Relaxed structures from a DFT study of Mo on W's site in free-standing monolayer WS2 (2H) under 4% biaxial tension

They can include metastable forms and reference structures, such as a clean host or a free molecule. Learned potentials proposed many of the starting structures, and made any amorphous part.

A slab (MoS72W35, charge +2, net moment 2 μB), relaxed in r2SCAN+rVV10:
108
Lattice="19.7807 0 0 -9.8903 17.1306 0 0 0 19" pbc="T T F"
S 0.001 1.923 7.986
S 3.293 1.904 7.984
S 6.591 1.901 7.979
S 9.889 1.906 7.981
S 13.19 1.903 7.978
S 16.489 1.901 7.981
S -1.649 4.77 7.978
S 1.649 4.772 7.98
S 4.945 4.757 7.98
S 8.241 4.757 7.982
S 11.539 4.758 7.982
S 14.836 4.757 7.979
S -3.302 7.612 7.979
S -0.001 7.618 7.981
S 3.302 7.613 7.98
S 6.598 7.611 7.98
S 9.891 7.615 7.981
S 13.184 7.613 7.98
S -4.944 10.464 7.979
S -1.65 10.466 7.983
S 1.649 10.467 7.984
S 4.946 10.463 7.979
S 8.241 10.469 7.979
S 11.54 10.47 7.979
S -6.58 13.316 7.981
S -3.288 13.319 7.978
S 0.001 13.327 7.982
S 3.291 13.321 7.979
S 6.581 13.315 7.979
S 9.888 13.325 7.984
S -8.227 16.171 7.989
S -4.934 16.171 7.981
S -1.646 16.18 7.979
S 1.646 16.183 7.979
S 4.936 16.173 7.976
S 8.227 16.17 7.986
Mo 0.002 -0.001 9.499
W 6.597 -0.001 9.501
W 9.89 0.004 9.5
W 13.184 0.001 9.499
W -1.644 2.867 9.499
W 1.643 2.866 9.5
W 4.944 2.854 9.501
W 8.24 2.854 9.501
W 11.54 2.856 9.5
W 14.838 2.853 9.499
W -0.001 5.718 9.501
W 3.301 5.713 9.501
W 6.595 5.708 9.501
W 9.89 5.711 9.501
W 13.186 5.708 9.5
W 16.481 5.712 9.5
W -1.653 8.562 9.501
W 1.652 8.564 9.501
W 4.949 8.562 9.501
W 8.244 8.565 9.501
W 11.538 8.567 9.501
W 14.831 8.563 9.501
W -6.59 11.416 9.5
W -3.296 11.418 9.501
W -0.002 11.422 9.501
W 3.298 11.417 9.5
W 6.591 11.415 9.5
W 9.891 11.42 9.5
W -8.233 14.272 9.5
W -4.933 14.268 9.501
W -1.646 14.276 9.501
W 1.648 14.28 9.5
W 4.937 14.271 9.499
W 8.23 14.274 9.499
W -6.587 17.125 9.5
W 6.586 17.121 9.498
S -0.001 1.922 11.013
S 3.293 1.904 11.017
S 6.591 1.901 11.023
S 9.89 1.906 11.02
S 13.191 1.903 11.02
S 16.489 1.9 11.016
S -1.649 4.769 11.022
S 1.649 4.772 11.022
S 4.944 4.757 11.023
S 8.241 4.757 11.021
S 11.539 4.758 11.019
S 14.836 4.755 11.021
S -3.302 7.612 11.022
S -0.001 7.618 11.021
S 3.302 7.614 11.022
S 6.598 7.611 11.022
S 9.891 7.616 11.021
S 13.184 7.612 11.021
S -4.944 10.464 11.022
S -1.65 10.466 11.019
S 1.65 10.468 11.018
S 4.946 10.464 11.022
S 8.241 10.47 11.022
S 11.539 10.471 11.022
S -6.581 13.317 11.019
S -3.289 13.319 11.024
S 0.001 13.327 11.019
S 3.292 13.322 11.02
S 6.581 13.316 11.02
S 9.888 13.326 11.015
S -8.227 16.17 11.011
S -4.934 16.17 11.021
S -1.645 16.18 11.022
S 1.647 16.183 11.021
S 4.936 16.173 11.02
S 8.227 16.17 11.012

A slab (MoS72W35, charge +1, net moment 1 μB), relaxed in r2SCAN+rVV10:
108
Lattice="19.7807 0 0 -9.8903 17.1306 0 0 0 19" pbc="T T F"
S 0 1.913 7.981
S 3.292 1.9 7.982
S 6.593 1.903 7.98
S 9.891 1.903 7.979
S 13.189 1.903 7.98
S 16.489 1.9 7.983
S -1.649 4.762 7.98
S 1.648 4.762 7.98
S 4.945 4.757 7.979
S 8.242 4.758 7.979
S 11.539 4.758 7.98
S 14.836 4.757 7.98
S -3.297 7.614 7.979
S 0 7.615 7.979
S 3.297 7.614 7.979
S 6.594 7.613 7.98
S 9.89 7.613 7.979
S 13.187 7.613 7.98
S -4.945 10.467 7.979
S -1.648 10.468 7.979
S 1.649 10.468 7.979
S 4.945 10.468 7.979
S 8.243 10.47 7.98
S 11.538 10.469 7.98
S -6.59 13.321 7.98
S -3.295 13.322 7.978
S 0 13.323 7.979
S 3.296 13.323 7.979
S 6.59 13.322 7.981
S 9.89 13.329 7.982
S -8.234 16.174 7.981
S -4.942 16.176 7.979
S -1.647 16.178 7.979
S 1.648 16.178 7.979
S 4.942 16.176 7.98
S 8.233 16.174 7.982
Mo 0 0 9.502
W 6.596 0 9.5
W 9.891 0 9.5
W 13.186 -0.001 9.5
W -1.642 2.859 9.501
W 1.643 2.859 9.501
W 4.943 2.854 9.5
W 8.242 2.855 9.499
W 11.54 2.854 9.5
W 14.838 2.853 9.5
W -3.298 5.711 9.5
W 0 5.714 9.5
W 3.298 5.711 9.5
W 6.593 5.709 9.499
W 9.89 5.71 9.5
W 13.187 5.709 9.5
W -4.945 8.565 9.499
W -1.648 8.566 9.5
W 1.648 8.566 9.5
W 4.945 8.565 9.5
W 8.242 8.565 9.5
W 11.538 8.565 9.5
W -6.593 11.418 9.5
W -3.296 11.419 9.499
W 0 11.42 9.499
W 3.296 11.42 9.5
W 6.593 11.418 9.501
W 9.89 11.422 9.501
W -8.235 14.278 9.5
W -4.942 14.273 9.5
W -1.647 14.274 9.499
W 1.648 14.274 9.5
W 4.942 14.273 9.501
W 8.236 14.278 9.502
W -6.593 17.123 9.501
W 6.593 17.123 9.502
S 0 1.913 11.021
S 3.293 1.901 11.019
S 6.593 1.903 11.02
S 9.891 1.903 11.02
S 13.188 1.903 11.02
S 16.488 1.9 11.019
S -1.648 4.763 11.021
S 1.648 4.763 11.021
S 4.945 4.757 11.02
S 8.242 4.758 11.02
S 11.539 4.758 11.02
S 14.836 4.757 11.02
S -3.297 7.614 11.02
S 0 7.616 11.021
S 3.297 7.614 11.02
S 6.594 7.613 11.02
S 9.89 7.613 11.02
S 13.187 7.613 11.02
S -4.944 10.467 11.02
S -1.648 10.468 11.02
S 1.648 10.468 11.02
S 4.944 10.467 11.021
S 8.243 10.469 11.021
S 11.538 10.469 11.02
S -6.589 13.321 11.02
S -3.295 13.322 11.02
S 0 13.323 11.02
S 3.295 13.322 11.021
S 6.59 13.321 11.021
S 9.891 13.328 11.02
S -8.233 16.173 11.021
S -4.941 16.176 11.02
S -1.647 16.178 11.02
S 1.647 16.178 11.02
S 4.941 16.176 11.022
S 8.234 16.174 11.022

A slab (MoS72W35), relaxed in r2SCAN+rVV10:
108
Lattice="19.7807 0 0 -9.8903 17.1306 0 0 0 19" pbc="T T F"
S 0 1.913 7.978
S 3.292 1.9 7.98
S 6.593 1.903 7.977
S 9.891 1.903 7.977
S 13.189 1.903 7.978
S 16.489 1.9 7.981
S -1.649 4.762 7.978
S 1.648 4.762 7.978
S 4.945 4.757 7.977
S 8.242 4.758 7.977
S 11.539 4.758 7.978
S 14.836 4.757 7.978
S -3.297 7.614 7.977
S 0 7.616 7.976
S 3.297 7.614 7.977
S 6.594 7.613 7.977
S 9.89 7.613 7.977
S 13.187 7.613 7.977
S -4.944 10.468 7.977
S -1.648 10.469 7.977
S 1.649 10.469 7.977
S 4.945 10.468 7.978
S 8.243 10.47 7.978
S 11.538 10.469 7.978
S -6.59 13.321 7.978
S -3.295 13.322 7.977
S 0.001 13.323 7.977
S 3.296 13.323 7.978
S 6.59 13.322 7.979
S 9.891 13.329 7.98
S -8.234 16.174 7.979
S -4.942 16.176 7.977
S -1.647 16.178 7.977
S 1.648 16.178 7.978
S 4.942 16.176 7.979
S 8.233 16.174 7.98
Mo 0 0 9.501
W 6.596 0 9.499
W 9.891 0 9.5
W 13.185 0 9.501
W -1.642 2.859 9.501
W 1.643 2.859 9.5
W 4.943 2.854 9.499
W 8.242 2.855 9.499
W 11.54 2.855 9.5
W 14.838 2.854 9.5
W -3.298 5.712 9.5
W 0 5.714 9.5
W 3.298 5.711 9.499
W 6.593 5.709 9.499
W 9.89 5.71 9.499
W 13.187 5.709 9.5
W -4.945 8.565 9.499
W -1.648 8.566 9.499
W 1.648 8.566 9.499
W 4.945 8.565 9.499
W 8.242 8.565 9.5
W 11.538 8.565 9.5
W -6.592 11.418 9.5
W -3.296 11.419 9.499
W 0 11.42 9.499
W 3.296 11.42 9.5
W 6.593 11.418 9.501
W 9.89 11.423 9.5
W -8.235 14.278 9.5
W -4.941 14.273 9.5
W -1.647 14.275 9.499
W 1.648 14.274 9.5
W 4.942 14.273 9.501
W 8.236 14.278 9.502
W -6.593 17.123 9.5
W 6.593 17.123 9.502
S 0.001 1.914 11.023
S 3.293 1.901 11.02
S 6.593 1.903 11.021
S 9.89 1.903 11.022
S 13.188 1.903 11.022
S 16.489 1.901 11.021
S -1.648 4.763 11.022
S 1.649 4.763 11.021
S 4.945 4.757 11.021
S 8.242 4.758 11.021
S 11.539 4.758 11.022
S 14.836 4.758 11.022
S -3.297 7.614 11.022
S 0 7.616 11.022
S 3.297 7.614 11.022
S 6.594 7.613 11.021
S 9.89 7.613 11.022
S 13.187 7.613 11.021
S -4.944 10.467 11.022
S -1.648 10.469 11.022
S 1.648 10.468 11.022
S 4.945 10.467 11.023
S 8.243 10.469 11.022
S 11.539 10.469 11.022
S -6.589 13.321 11.022
S -3.294 13.322 11.022
S 0 13.323 11.022
S 3.295 13.322 11.023
S 6.59 13.321 11.023
S 9.891 13.329 11.021
S -8.233 16.174 11.022
S -4.941 16.177 11.022
S -1.647 16.178 11.022
S 1.647 16.178 11.022
S 4.941 16.176 11.023
S 8.234 16.174 11.024

A slab (MoS72W35), relaxed in HSE06:
108
Lattice="19.7116 0 0 -9.8558 17.0708 0 0 0 19" pbc="T T F"
S 0 1.902 7.987
S 3.28 1.893 7.987
S 6.569 1.897 7.985
S 9.855 1.897 7.983
S 13.143 1.897 7.982
S 16.433 1.894 7.985
S -1.642 4.745 7.984
S 1.642 4.745 7.985
S 4.927 4.74 7.985
S 8.213 4.742 7.984
S 11.498 4.742 7.983
S 14.784 4.741 7.983
S -3.286 7.587 7.983
S 0 7.588 7.983
S 3.285 7.587 7.984
S 6.571 7.587 7.984
S 9.855 7.587 7.984
S 13.14 7.587 7.984
S -4.928 10.431 7.983
S -1.643 10.432 7.982
S 1.643 10.432 7.982
S 4.928 10.431 7.983
S 8.214 10.433 7.984
S 11.497 10.433 7.984
S -6.568 13.276 7.985
S -3.284 13.276 7.983
S 0 13.277 7.982
S 3.284 13.276 7.981
S 6.568 13.276 7.983
S 9.857 13.284 7.986
S -8.207 16.119 7.987
S -4.926 16.121 7.985
S -1.643 16.123 7.983
S 1.642 16.122 7.982
S 4.926 16.12 7.982
S 8.21 16.12 7.986
Mo 0.001 0 9.502
W 6.572 0 9.501
W 9.856 0 9.499
W 13.14 0 9.499
W -1.635 2.847 9.501
W 1.636 2.847 9.502
W 4.925 2.844 9.502
W 8.213 2.845 9.501
W 11.499 2.845 9.499
W 14.787 2.843 9.499
W -3.286 5.691 9.5
W 0 5.694 9.501
W 3.286 5.691 9.502
W 6.57 5.69 9.501
W 9.856 5.69 9.501
W 13.141 5.69 9.5
W -4.928 8.535 9.5
W -1.643 8.536 9.5
W 1.642 8.536 9.5
W 4.928 8.535 9.501
W 8.213 8.536 9.501
W 11.498 8.536 9.501
W -6.57 11.379 9.501
W -3.285 11.38 9.5
W 0 11.38 9.499
W 3.285 11.38 9.5
W 6.57 11.38 9.5
W 9.855 11.384 9.501
W -8.207 14.23 9.502
W -4.925 14.224 9.501
W -1.642 14.225 9.5
W 1.642 14.225 9.499
W 4.925 14.224 9.499
W 8.208 14.231 9.501
W -6.571 17.063 9.503
W 6.572 17.063 9.499
S 0 1.902 11.017
S 3.28 1.893 11.018
S 6.57 1.897 11.019
S 9.856 1.897 11.017
S 13.143 1.896 11.016
S 16.432 1.893 11.015
S -1.643 4.745 11.018
S 1.642 4.745 11.018
S 4.927 4.741 11.019
S 8.213 4.742 11.018
S 11.499 4.741 11.017
S 14.784 4.74 11.017
S -3.286 7.587 11.017
S 0 7.589 11.018
S 3.285 7.588 11.018
S 6.57 7.587 11.018
S 9.856 7.587 11.018
S 13.141 7.586 11.017
S -4.927 10.431 11.018
S -1.642 10.432 11.017
S 1.642 10.433 11.017
S 4.927 10.432 11.017
S 8.213 10.434 11.018
S 11.498 10.433 11.018
S -6.567 13.275 11.018
S -3.283 13.276 11.018
S 0.001 13.277 11.016
S 3.284 13.277 11.017
S 6.567 13.277 11.016
S 9.856 13.283 11.017
S -8.208 16.119 11.018
S -4.925 16.12 11.019
S -1.641 16.122 11.017
S 1.643 16.122 11.016
S 4.925 16.121 11.016
S 8.208 16.12 11.015

A slab (MoS72W35, charge -1, net moment 1 μB), relaxed in r2SCAN+rVV10:
108
Lattice="19.7807 0 0 -9.8903 17.1306 0 0 0 19" pbc="T T F"
S 0 1.914 7.983
S 3.293 1.901 7.983
S 6.593 1.903 7.982
S 9.89 1.904 7.981
S 13.188 1.903 7.98
S 16.488 1.901 7.982
S -1.649 4.763 7.981
S 1.649 4.762 7.982
S 4.944 4.758 7.982
S 8.241 4.758 7.981
S 11.539 4.758 7.98
S 14.836 4.758 7.981
S -3.297 7.614 7.98
S 0 7.616 7.98
S 3.297 7.614 7.981
S 6.594 7.613 7.981
S 9.89 7.614 7.981
S 13.186 7.613 7.981
S -4.944 10.468 7.98
S -1.648 10.468 7.98
S 1.649 10.468 7.98
S 4.944 10.468 7.98
S 8.242 10.469 7.981
S 11.539 10.469 7.981
S -6.59 13.32 7.982
S -3.294 13.322 7.98
S 0 13.323 7.98
S 3.294 13.322 7.98
S 6.59 13.321 7.981
S 9.891 13.328 7.982
S -8.232 16.173 7.983
S -4.942 16.177 7.982
S -1.648 16.178 7.98
S 1.647 16.178 7.98
S 4.941 16.176 7.98
S 8.232 16.173 7.983
Mo 0 0 9.501
W 6.596 -0.001 9.501
W 9.89 0 9.5
W 13.185 -0.001 9.499
W -1.645 2.86 9.501
W 1.646 2.859 9.502
W 4.943 2.854 9.501
W 8.242 2.855 9.501
W 11.539 2.855 9.5
W 14.838 2.853 9.5
W -3.298 5.712 9.5
W 0 5.715 9.501
W 3.297 5.712 9.501
W 6.593 5.709 9.501
W 9.89 5.71 9.5
W 13.187 5.709 9.5
W -4.945 8.565 9.5
W -1.648 8.566 9.5
W 1.648 8.566 9.5
W 4.945 8.565 9.5
W 8.242 8.565 9.5
W 11.538 8.565 9.5
W -6.592 11.417 9.5
W -3.296 11.419 9.5
W 0 11.42 9.5
W 3.296 11.419 9.5
W 6.592 11.418 9.5
W 9.89 11.422 9.5
W -8.236 14.275 9.501
W -4.941 14.272 9.501
W -1.647 14.274 9.5
W 1.647 14.274 9.499
W 4.941 14.273 9.5
W 8.236 14.275 9.501
W -6.591 17.125 9.502
W 6.59 17.125 9.5
S 0 1.914 11.019
S 3.293 1.901 11.02
S 6.594 1.903 11.02
S 9.89 1.904 11.019
S 13.187 1.902 11.019
S 16.487 1.901 11.018
S -1.649 4.763 11.02
S 1.649 4.763 11.02
S 4.945 4.758 11.02
S 8.242 4.758 11.02
S 11.539 4.758 11.019
S 14.836 4.758 11.019
S -3.297 7.614 11.02
S 0 7.617 11.02
S 3.296 7.614 11.02
S 6.594 7.613 11.02
S 9.89 7.614 11.02
S 13.186 7.613 11.019
S -4.944 10.468 11.02
S -1.648 10.468 11.02
S 1.648 10.468 11.02
S 4.944 10.468 11.02
S 8.242 10.469 11.019
S 11.539 10.468 11.019
S -6.59 13.32 11.02
S -3.294 13.321 11.02
S 0 13.323 11.019
S 3.294 13.322 11.02
S 6.59 13.321 11.019
S 9.89 13.328 11.019
S -8.232 16.172 11.019
S -4.941 16.176 11.02
S -1.647 16.177 11.02
S 1.648 16.178 11.019
S 4.94 16.176 11.019
S 8.232 16.173 11.019

A slab (MoS72W35, charge -2, net moment 2 μB), relaxed in r2SCAN+rVV10:
108
Lattice="19.7807 0 0 -9.8903 17.1306 0 0 0 19" pbc="T T F"
S -0.001 1.913 7.985
S 3.293 1.9 7.984
S 6.593 1.902 7.983
S 9.891 1.903 7.983
S 13.188 1.902 7.984
S 16.487 1.9 7.986
S -1.649 4.763 7.983
S 1.648 4.763 7.983
S 4.944 4.757 7.982
S 8.242 4.758 7.982
S 11.539 4.757 7.983
S 14.836 4.757 7.984
S -3.297 7.614 7.982
S 0 7.616 7.982
S 3.297 7.614 7.982
S 6.594 7.613 7.982
S 9.89 7.613 7.982
S 13.187 7.613 7.983
S -4.944 10.467 7.982
S -1.648 10.468 7.982
S 1.648 10.468 7.982
S 4.944 10.467 7.983
S 8.242 10.469 7.983
S 11.538 10.469 7.983
S -6.59 13.32 7.983
S -3.294 13.321 7.982
S 0 13.322 7.983
S 3.295 13.322 7.983
S 6.589 13.321 7.985
S 9.89 13.327 7.985
S -8.234 16.173 7.985
S -4.941 16.176 7.983
S -1.647 16.177 7.982
S 1.647 16.178 7.983
S 4.941 16.176 7.985
S 8.232 16.173 7.987
Mo -0.001 0 9.501
W 6.596 -0.001 9.499
W 9.89 -0.001 9.5
W 13.184 -0.001 9.501
W -1.645 2.86 9.5
W 1.645 2.859 9.499
W 4.943 2.853 9.499
W 8.242 2.855 9.499
W 11.539 2.855 9.5
W 14.838 2.853 9.501
W -3.298 5.712 9.5
W 0 5.714 9.499
W 3.297 5.712 9.499
W 6.593 5.709 9.498
W 9.89 5.71 9.499
W 13.187 5.709 9.5
W -4.946 8.564 9.499
W -1.649 8.566 9.499
W 1.648 8.566 9.499
W 4.945 8.564 9.499
W 8.242 8.565 9.499
W 11.538 8.565 9.499
W -6.592 11.417 9.5
W -3.296 11.419 9.499
W 0 11.419 9.499
W 3.296 11.419 9.5
W 6.591 11.418 9.5
W 9.89 11.423 9.5
W -8.236 14.274 9.5
W -4.941 14.272 9.499
W -1.647 14.274 9.5
W 1.647 14.274 9.5
W 4.941 14.272 9.501
W 8.236 14.275 9.502
W -6.591 17.125 9.499
W 6.59 17.124 9.502
S 0 1.914 11.015
S 3.293 1.901 11.014
S 6.593 1.903 11.015
S 9.89 1.903 11.016
S 13.187 1.903 11.017
S 16.487 1.901 11.017
S -1.649 4.763 11.016
S 1.648 4.763 11.015
S 4.944 4.757 11.015
S 8.241 4.758 11.016
S 11.538 4.758 11.016
S 14.836 4.758 11.017
S -3.297 7.615 11.016
S 0 7.616 11.017
S 3.297 7.614 11.016
S 6.594 7.612 11.015
S 9.89 7.613 11.016
S 13.187 7.613 11.016
S -4.944 10.467 11.016
S -1.648 10.468 11.016
S 1.648 10.468 11.017
S 4.944 10.466 11.017
S 8.242 10.468 11.016
S 11.538 10.468 11.016
S -6.589 13.32 11.016
S -3.294 13.321 11.017
S 0 13.322 11.017
S 3.294 13.321 11.018
S 6.589 13.32 11.017
S 9.891 13.327 11.016
S -8.233 16.173 11.015
S -4.941 16.176 11.016
S -1.647 16.177 11.017
S 1.646 16.177 11.018
S 4.94 16.176 11.018
S 8.233 16.173 11.016

A slab (MoS72W35), relaxed in rev-vdW-DF2:
108
Lattice="19.801 0 0 -9.9005 17.1482 0 0 0 19" pbc="T T F"
S 0 1.912 7.968
S 3.296 1.903 7.968
S 6.6 1.905 7.966
S 9.901 1.905 7.966
S 13.202 1.905 7.967
S 16.504 1.903 7.97
S -1.65 4.766 7.967
S 1.649 4.766 7.967
S 4.95 4.763 7.966
S 8.25 4.763 7.966
S 11.551 4.763 7.966
S 14.851 4.762 7.967
S -3.3 7.622 7.966
S 0 7.623 7.965
S 3.3 7.622 7.966
S 6.601 7.622 7.966
S 9.9 7.622 7.966
S 13.2 7.621 7.966
S -4.95 10.479 7.966
S -1.65 10.48 7.966
S 1.65 10.48 7.966
S 4.95 10.479 7.967
S 8.251 10.481 7.967
S 11.55 10.48 7.967
S -6.598 13.336 7.967
S -3.299 13.337 7.965
S 0 13.337 7.966
S 3.299 13.337 7.967
S 6.598 13.337 7.968
S 9.901 13.342 7.969
S -8.246 16.192 7.969
S -4.948 16.194 7.966
S -1.649 16.195 7.966
S 1.65 16.195 7.967
S 4.948 16.194 7.968
S 8.244 16.193 7.97
Mo 0 0 9.501
W 6.602 0 9.499
W 9.901 0 9.5
W 13.2 0 9.501
W -1.644 2.86 9.5
W 1.645 2.86 9.5
W 4.949 2.857 9.499
W 8.25 2.858 9.499
W 11.551 2.858 9.5
W 14.853 2.857 9.5
W -3.301 5.717 9.5
W 0 5.72 9.5
W 3.3 5.717 9.499
W 6.6 5.716 9.499
W 9.9 5.716 9.499
W 13.201 5.716 9.5
W -4.95 8.574 9.499
W -1.65 8.575 9.499
W 1.65 8.575 9.499
W 4.95 8.574 9.499
W 8.25 8.574 9.5
W 11.55 8.574 9.5
W -6.6 11.431 9.5
W -3.3 11.432 9.499
W 0 11.432 9.499
W 3.3 11.432 9.5
W 6.6 11.431 9.501
W 9.9 11.434 9.5
W -8.246 14.294 9.5
W -4.948 14.289 9.5
W -1.649 14.29 9.499
W 1.65 14.29 9.5
W 4.947 14.289 9.501
W 8.247 14.294 9.502
W -6.601 17.143 9.5
W 6.601 17.142 9.502
S 0 1.912 11.033
S 3.297 1.904 11.031
S 6.6 1.905 11.032
S 9.9 1.906 11.033
S 13.201 1.906 11.034
S 16.504 1.904 11.032
S -1.65 4.767 11.033
S 1.65 4.766 11.033
S 4.95 4.763 11.032
S 8.25 4.763 11.032
S 11.55 4.763 11.033
S 14.851 4.763 11.033
S -3.3 7.622 11.033
S 0 7.624 11.033
S 3.3 7.622 11.033
S 6.6 7.621 11.033
S 9.9 7.621 11.033
S 13.2 7.621 11.033
S -4.949 10.479 11.033
S -1.65 10.48 11.033
S 1.65 10.479 11.033
S 4.95 10.479 11.034
S 8.251 10.48 11.033
S 11.55 10.48 11.033
S -6.597 13.336 11.033
S -3.298 13.337 11.033
S 0 13.337 11.033
S 3.298 13.336 11.034
S 6.598 13.336 11.034
S 9.901 13.342 11.033
S -8.244 16.192 11.032
S -4.948 16.194 11.033
S -1.65 16.195 11.033
S 1.649 16.195 11.033
S 4.947 16.194 11.035
S 8.245 16.192 11.034
